r2SCAN meta-GGA predicts that Pt5Ag (P4/mmm) has a CIELAB lightness of 88, an a* value of 0.00, a CIELAB b* of 4 and a CIELAB chroma of 4.
r²SCAN+SOC gives CdFe2I2Br6 (P-3) a magnetocrystalline anisotropy coefficient of -3.00 MJ/m³ and a magnetic anisotropy energy (MAE) of -3.6 meV per magnetic atom.
r2SCAN meta-GGA predicts that CsSeF6 (R-3m) has an EFG tensor eigenvalue V_zz for Cs of 1.38 ×10²¹ V/m², a η of the EFG at Cs of 0.00, a Cs quadrupolar coupling constant C_Q (absolute value) of 0.114 MHz, a maximum cesium nuclear quadrupole resonance (NQR) frequency of 0.024 MHz, an EFG tensor eigenvalue V_zz for Se of -0.22 ×10²¹ V/m² and a η of the EFG at Se of 0.00.
r2SCAN meta-GGA gives ordered Na5.5Li2.5Ba7N3 (F-43m) a D(E_F) of 0.46 per eV per atom.
r2SCAN meta-GGA gives Sc3NbCo4 (I4/mmm) a CIELAB lightness of 77, an a* value of -2, a CIELAB b* of -2 and a CIELAB chroma of 3.
r2SCAN meta-GGA predicts that MgIn4 (I4/m) has a bulk modulus K of 44 GPa.
r2SCAN meta-GGA predicts that TlYBi2O6 (R3) has a number of 6s electrons per thallium atom in filled states of 0.8, an occupied Tl 6s band center relative to the valence band maximum of -5.54 eV, a number of 6p electrons per thallium atom in filled states of 0.7, an occupied Tl 6p band center relative to the valence band maximum of -3.16 eV, a number of 4d electrons per yttrium atom in filled states of 1.2 and an occupied Y 4d band center relative to the valence band maximum of -2.72 eV.
r2SCAN meta-GGA gives NiMnS3 (R-3) an elastic stiffness C15 of 4.9 GPa.